Computed values

| crystal | system | method | remark | result |
|---|---|---|---|---|
| reaction MoO₂Br₂* + H* → MoO₂Br* + HBr* on the Mo(111) surface | - | rev-vdW-DF2 | this method puts whole depositions too far uphill | reaction energy E_rxn, non-interacting separate adsorbates 1.90 eV |
| the reaction Ru(cod)* + O* → Ru* + cyclo[CH(O)CH2CH2CHCHCH2CH2CH]* on Ru(0001) | cod: 1,5-cyclooctadiene | rev-vdW-DF2 | this method puts whole depositions too far uphill | reaction energy E_rxn, non-interacting separate adsorbates 0.87 eV |
| the reaction CCHCHCHCCHCH2CO* + O* → CCHCHCHCCCH2CO* + OH* on Rh(211) | - | RPBE//rev-vdW-DF2 | not checked against measurements | reaction energy E_rxn, non-interacting separate adsorbates -0.15 eV |
| bare W(110) | reaction SiH3(nBu) → C4H11Si* + H* (by C-H scission; SiH3(nBu) = butylsilane), 1.13 nm² cell | RPBE//r2SCAN+rVV10 | not checked against measurements | reaction energy with the products still adsorbed, referenced to the separated reactants -1.31 eV |